Computed values

[r2SCAN+rVV10] cubic YPt3(100)/B1 NaI(100) interface (remark: this method failed a lab check: work of separation): work of separation = 0.786 J/m²
[r2SCAN+rVV10] CrB-type TaB(001)/orthorhombic VB(010) interface: work of separation = 5.48 J/m², shortest distance across = 2.13 Å, contact potential = -0.236 eV
[r2SCAN+rVV10] trigonal Sm2O2S(01-11)/orthorhombic perovskite YScO3(001) interface: work of separation = 1.15 J/m², shortest distance across = 2.30 Å, interface dipole = -0.379 eV
[r2SCAN+rVV10] TiO2(101) [I41/amd]/brownmillerite Ca2Al2O5(010) interface: work of separation = 2.18 J/m², shortest distance across = 1.78 Å, interface dipole = 0.466 eV
[r2SCAN+rVV10] trigonal MgI2(0001)/tetragonal CuInSe2(101) interface: work of separation = 0.173 J/m², shortest distance across = 3.63 Å, interface dipole = -0.0965 eV
[r2SCAN+rVV10] cubic GaAs(110)/hexagonal WSe2(0001) interface: work of separation = 0.253 J/m², shortest distance across = 3.50 Å, interface dipole = 0.0210 eV
[r2SCAN+rVV10] face-centered cubic Ag(100)/hexagonal WC(10-10) interface: work of separation = 2.60 J/m², shortest distance across = 2.46 Å, contact potential = -1.17 eV
[r2SCAN+rVV10] Fd-3m La2Hf2O7(110) on Fd-3m La2Zr2O7(110): work of separation = 2.84 J/m², shortest distance across = 2.08 Å, interface dipole = 0.146 eV
[r2SCAN+rVV10] rhombohedral Al2O3(01-12)/tetragonal PtS(001) interface, coincidence cell 3: work of separation = 0.532 J/m², shortest distance across = 2.51 Å, interface dipole = 0.466 eV
[r2SCAN+rVV10] P63/mmc PtSb(10-11) on Fm-3m LiH(100), fit 2 (remark: this method failed a lab check: work of separation): work of separation = 1.24 J/m²
[r2SCAN+rVV10] Fm-3m Pt(111) on Cmcm Hf3AlN(001): work of separation = 5.41 J/m², shortest distance across = 2.38 Å, contact potential = 1.77 eV
[r2SCAN+rVV10] Rh(001) on ZrSiO4(100) (zircon structure) (remark: this method failed a lab check: a work of adhesion's change between two substrates): work of separation = 1.25 J/m², work of adhesion (at most twice the metal's surface energy) = 1.25 J/m², contact angle = 126 degrees
[r2SCAN+rVV10] cubic BaZrO3(100)/tetragonal Ba2SnO4(001) interface: work of separation = 2.64 J/m², shortest distance across = 2.11 Å, interface dipole = 1.64 eV
[r2SCAN+rVV10] R-3m SrNiF6(10-10) on P42/mnm SnO2(110): work of separation = 0.666 J/m², shortest distance across = 2.12 Å, interface dipole = -0.415 eV
[r2SCAN+rVV10] cubic TiC(100)/cubic TaN(100) interface: work of separation = 4.50 J/m², shortest distance across = 2.16 Å, contact potential = 1.42 eV
[r2SCAN+rVV10] scheelite-type CaWO4(001)/cubic In2O3(100) interface: work of separation = 1.23 J/m², shortest distance across = 2.16 Å, interface dipole = -0.510 eV
[r2SCAN+rVV10] Re(0001) on Ta-ended Ta2N(0001) (ε-Fe2N structure): work of separation = 6.04 J/m², work of adhesion (at most twice the metal's surface energy) = 6.04 J/m², contact angle = 28.0 degrees, spacing = 2.19 Å
[r2SCAN+rVV10] tetragonal CaHI(001)/palmierite-type Ba3P2O8(0001) interface: work of separation = 0.217 J/m², shortest distance across = 3.68 Å, interface dipole = 0.357 eV
[r2SCAN+rVV10] β-Li3Sb(100)/rhombohedral MgCN2(01-12) interface: work of separation = 0.656 J/m², shortest distance across = 2.01 Å, interface dipole = -0.115 eV
[r2SCAN+rVV10] Cmcm NaAlF4(010) on Pca21 ZrO2(110): work of separation = 1.35 J/m², shortest distance across = 2.16 Å, interface dipole = -1.04 eV
[r2SCAN+rVV10] bilayer NbSe2Br2 (space group 12) (remark: this method failed a lab check: work of separation): work of separation = 0.234 J/m²
[r2SCAN+rVV10] orthorhombic LaYO3(001)/tetragonal GeO2(110) interface, coincidence cell 2: work of separation = 2.71 J/m², shortest distance across = 1.84 Å, interface dipole = -3.70 eV
[r2SCAN+rVV10] SrBi2O4 (2L): work of separation = 0.353 J/m², shear stiffness = 18.7 GPa/nm, gap between the layers' outermost nuclei = 2.88 Å
[r2SCAN+rVV10] α-Al(100)/B1 LiF(100) interface (remark: this method failed a lab check: work of separation): work of separation = 0.295 J/m²